Computed values

## Co2PtNiSi4 [Pm]
GFN1-xTB (tight binding) results
remark: doubtful: it relaxed to a cell whose proportions differ from the given one's by over 8%
compression modulus: 146 GPa

## HfPtSi [F-43m]
DFT (PBEsol) results
compression modulus: 176 GPa

## Cs2HgSe [Fm-3m]
vdW-DF-C09 results
compression modulus: 25 GPa

## SiGe [P63/mmc]
PET-OMat-S (machine-learned potential) results
compression modulus: 59 GPa

## Al3As2P [P3m1]
PET-OMAD-S (machine-learned potential) results
compression modulus: 72 GPa

## BaHf2O6Sr [P4/mmm]
PET-OMAD-S (machine-learned potential) results
compression modulus: 164 GPa

## Ge2S3Se [P3m1]
SevenNet-l3i5+D3(BJ) (machine-learned potential) results
compression modulus: 38 GPa

## Al2GaSb3 [I-4m2]
DFT (PBEsol) results
compression modulus: 53 GPa

## Fe2PtPd2Ni3 [Pmm2]
EAM (force field) results
compression modulus: 165 GPa

## GaAl2P2N [P3m1]
DFT (PBE) results
compression modulus: 95 GPa

## CoPtSi2 [P4mm]
PET-OMat-S (machine-learned potential) results
compression modulus: 191 GPa

## Al4CoNi [P4/nmm]
MACE-MPA-0 (machine-learned potential) results
compression modulus: 108 GPa

## antiperovskite Sc3InC [Pm-3m]
DFT (PBEsol) results
compression modulus: 106 GPa

## GaInSb2 [P3m1]
PET-OMAD-S (machine-learned potential) results
compression modulus: 44 GPa

## Ge3Si7 [I-4m2]
PET-OMat-S (machine-learned potential) results
compression modulus: 77 GPa

## Ti [Fm-3m]
DFT-LDA results
compression modulus: 123 GPa
experiment: Ti (hcp, P63/mmc): bulk modulus = 110 GPa